Calculated properties

| crystal | symmetry | functional | real part of the dielectric constant at a wavelength of 633 nm | absorptive part ε_2 of the complex permittivity for 633 nm light |
|---|---|---|---|---|
| Ti8PtAu3 | P4/mmm | r2SCAN meta-GGA | -2.5 | 26 |
| YPd5Al | P4/mmm, tetragonal | r2SCAN meta-GGA | 11 | 22 |
| La2Ag3In4Al | P-4m2, tetragonal | r2SCAN meta-GGA | -2.7 | 17 |
| FeNi6Zn2 | P-62m, hexagonal | r2SCAN meta-GGA | -7.7 | 23 |
| Ca2Pt6BP | Pmmn, orthorhombic | r2SCAN meta-GGA | -2.1 | 16 |
| TaSeS | R3m, rhombohedral | r2SCAN+rVV10 | 9.8 | 3.5 |
| Y2IrGa6 | C2/m, monoclinic | r2SCAN meta-GGA | 3.5 | 22 |
| Hf3PdAl3Si2 | P-62m | r2SCAN meta-GGA | 4.6 | 22 |
| Ca2NiAu3Ga4 | P-4m2, tetragonal | r2SCAN meta-GGA | -11 | 15 |
| Sr2LaAl2Sb4 | C2/m, monoclinic | r2SCAN+rVV10 | 11 | 11 |
| SrPdIn6 | P4/mmm, tetragonal | r2SCAN meta-GGA | -9.6 | 25 |
| Zn7Al | I4/mmm, tetragonal | r2SCAN meta-GGA | -34 | 4.4 |